Computed values

WBaO$_{3}$F$_{2}$ (space group P2$_{1}$) was studied in DFT-HSE06 (remark: without LO-TO splitting), where its top zone-centre optical mode equals 994 cm^-1. thortveitite (Sc$_{2}$Si$_{2}$O$_{7}$) (space group C2/m) was studied in DFT-r2SCAN (remark: without LO-TO splitting), where its top zone-centre optical mode equals 1159 cm^-1. CuAc$_{2}$SbTe$_{5}$ (space group Pnma) was studied in DFT-r2SCAN (remark: without LO-TO splitting), where its top zone-centre optical mode equals 186 cm^-1. ScCu$_{2}$KB$_{2}$S$_{6}$ (space group P6$_{3}$/m) was studied in DFT-HSE06 (remark: without LO-TO splitting), where its top zone-centre optical mode equals 849 cm^-1.